Computed values

Compound & Space group & Case & Functional & Remark & Largest local magnetic moment (spin contribution) [μB] & expt. \\
\hline
rhombohedral TiGaCl$_{6}$ & #146 & - & DFT-PBEsol & - & 0.615 & - \\
antifluorite Li2S & Fm-3m & neutral H interstitial, 48-atom cell & PBEsol+D3(BJ) & doubtful: differences from other cells or methods may come from unequal k-meshes, smearings or other settings & 0.182 & - \\
rhombohedral NiTiCl$_{6}$ & #146 & - & DFT (LDA) & - & 1.373 & - \\
tetragonal FeTe & P4/nmm & sheet, 1 layer & rev-vdW-DF2 & - & 1.842 & - \\
BC$_{31}$ & - & 2D sheet & DFT-r2SCAN & doubtful & 0.037 & - \\
rhombohedral MnBi$_{2}$S$_{2}$Te$_{2}$ & #160 & - & rev-vdW-DF2 & - & 4.186 & - \\
antifluorite K2ReCl6 & Fm-3m & - & DFT-HSE06 & not the ground state & 2.629 & ordered moment 2.6 μB (for Re, 4.2 K) \\
orthorhombic CrSBr & #59 & 2D sheet, 2-layer & DFT (LDA) & - & 2.713 & - \\